With PET-OMat-S (machine-learned potential), we obtain for MoCrC₂ in #166 a formation energy of 0.12 eV per atom. With PBE+U, we obtain for Sn₂FeTlO₆ in #99 a formation energy of -1.51 eV per atom. Calculations on InGaSe3 in Cm with LDA yield a formation energy of -0.44 eV per atom. Calculations on GaInSc₂O₆ in #187 with SCAN (remark: doubtful: it includes the strain energy of another functional's geometry) yield a formation energy of -2.86 eV per atom. With PBE+U, we obtain for Ni₈EuTmB₂ in #191 a formation energy of -0.35 eV per atom. With PBEsol, we obtain for BiPt₂SrP in #107 a formation energy of -0.61 eV per atom. With PET-MAD-S 1.6 (machine-learned potential), we obtain for wurtzite boron arsenide a formation energy of -0.08 eV per atom. Calculations on GaLiCs₂Br₆ in #123 with PBEsol yield a formation energy of -1.46 eV per atom. With PBE+U, we obtain for V₂FeCsO₇ in #13 a formation energy of -2.21 eV per atom. Calculations on Pb₂Si₃C₃Sn₂ in #160 with r2SCAN (remark: doubtful: it includes the strain energy of another functional's geometry) yield a formation energy of 0.36 eV per atom. With rVV10, we obtain for GeSc2Sb2Te7 in P3m1 a formation energy of -0.55 eV per atom. Calculations on TiMo₂ZrSi₄ in #25 with LAK (remark: doubtful: it includes the strain energy of another functional's geometry) yield a formation energy of -0.19 eV per atom. With LDA, we obtain for SnSi3C4 in R3m (remark: doubtful: it includes the strain energy of another functional's geometry) a formation energy of 0.90 eV per atom. With r2SCAN, we obtain for ordered In₀.₅Ga₀.₅Sb in #156 (remark: doubtful: it includes the strain energy of another functional's geometry) a formation energy of -0.21 eV per atom. Calculations on ReMnBa₂Sb₄ in #119 with PBE yield a formation energy of -0.33 eV per atom. Calculations on Pb2Zn2SeTe3 in Pmmm with PBEsol yield a formation energy of -0.20 eV per atom. Calculations on SiIn in F-43m with PET-OMat-S (machine-learned potential) yield a formation energy of 0.48 eV per atom. Calculations on TiRh2CuAl8 in Cmmm with PBEsol (remark: doubtful: it includes the strain energy of another functional's geometry) yield a formation energy of -0.34 eV per atom. With MACE-MPA-0 (machine-learned potential), we obtain for Cd2HgS2Se in Cm a formation energy of -0.48 eV per atom. With PBE+U, we obtain for Ni4B6O15 in R3 a formation energy of -2.05 eV per atom. With PET-OMat-S (machine-learned potential), we obtain for ZnPb₂S₂Se in #8 (remark: doubtful: the cell's symmetry or starting geometry may have kept it from a lower structure) a formation energy of -0.49 eV per atom. With PBE, we obtain for GaVC2 in P63mc (remark: doubtful: it includes the strain energy of another functional's geometry) a formation energy of 0.35 eV per atom. With PET-OMAD-S (machine-learned potential), we obtain for AlB₆As₇ in #42 (remark: doubtful: it includes the strain energy of another functional's geometry) a formation energy of 0.47 eV per atom. With PET-OMat-S (machine-learned potential), we obtain for NbBiSe₄ in #65 a formation energy of -0.34 eV per atom. Calculations on Zn₂Cd₃MgO₆ in #8 with r2SCAN (remark: doubtful: it includes the strain energy of another functional's geometry) yield a formation energy of -1.60 eV per atom. With PET-OMat-S (machine-learned potential), we obtain for C15 ZrV2 in Fd-3m a formation energy of 0.04 eV per atom. Calculations on Mo₄NbTi in #10 with PBEsol (remark: doubtful: it includes the strain energy of another functional's geometry) yield a formation energy of -0.11 eV per atom. Calculations on MoReS4 in P-6m2 with LDA (remark: doubtful: it includes the strain energy of another functional's geometry) yield a formation energy of -0.76 eV per atom. As measured, MoN (phase not stated) has a formation enthalpy of -70 kJ/mol, or -0.363 eV/atom. Calculations on MoN (molybdenum mononitride) in #189 with PW91 yield a formation energy of -0.48 eV per atom. Calculations on PtGe₄ in #68 with PBEsol yield a formation energy of -0.19 eV per atom. Calculations on tetragonal strontium nickel tungstate with r2SCAN yield a formation energy of -2.66 eV per atom. Calculations on Bi₃Pt₂P in #4 with revTPSS (remark: doubtful: it includes the strain energy of another functional's geometry) yield a formation energy of -0.20 eV per atom.